r2SCAN meta-GGA run on Si3Ge2Sn(010) (space group Cm, no. 8), H-terminated 4.0 Å slab finished: ionization potential = 5.11 eV
vdW-DF2 run on Sr2AuN (strontium gold nitride) (space group R-3m, no. 166), (11-20) facet, 7.6 Å slab finished: ionization potential = 3.18 eV
HSE06+D3 run on MgTe (magnesium telluride) (space group R-3m, no. 166), free-standing 2D crystal, number of layers: 1 finished: ionization potential = 6.52 eV
DFT (PBEsol) run on Al2PAs (space group P-6m2), (11-20) surface, 9.1 Å film finished: ionization potential = 5.17 eV
HSE03 run on ordered CdSe0.2Te0.8(100) (space group I-4m2, no. 119), 6.8 Å slab finished: ionization potential = 5.66 eV
HISS run on YInGaN3 (yttrium indium gallium nitride), (100) thin film, around 11 Å in thickness, indices relative to the ordered structure's axes, outermost N exchanged for Sb finished: ionization potential = 4.67 eV
BEEF-vdW run on In2AlBSb4(010) (space group Cm, no. 8), 10.7 Å slab finished: ionization potential = 4.78 eV
DFT-LDA run on Sn3Ge2Si (space group I-4m2), (100) surface, 4.3 Å film, hydrogen-capped finished: ionization potential = 4.88 eV
DFT (PBEsol) run on BaCuAs (barium copper arsenide) (space group P213, no. 198), (001) facet, 9.9 Å slab finished: ionization potential = 3.01 eV
HSE06 hybrid DFT run on Mg2SiO4 (magnesium orthosilicate) (space group Fddd, no. 70), (010) facet, 4.7 Å slab finished: ionization potential = 8.40 eV
AM05 run on ordered GaP0.75Sb0.25(010) (space group Cm, no. 8), 7.9 Å slab finished: ionization potential = 4.94 eV
DFT-LDA run on ordered MgS0.5Se0.5(100) (space group Pmmn, no. 59), 9.4 Å slab finished: ionization potential = 5.18 eV
r2SCAN+D4 run on CdHgZn3Te5 (space group R3m), (11-20) surface, 6.6 Å film finished: ionization potential = 5.38 eV
WC run on In3PSb2(010) (space group Cm, no. 8), 20.1 Å slab finished: ionization potential = 4.45 eV
PBEsol+D3(BJ) run on ordered In0.4Al0.6P(11-20) (space group R3m, no. 160), 6.0 Å slab finished: ionization potential = 5.55 eV
r2SCAN+D3(BJ) run on SrZrO3 (space group C2/c), (110) surface, 11.1 Å film finished: ionization potential = 4.90 eV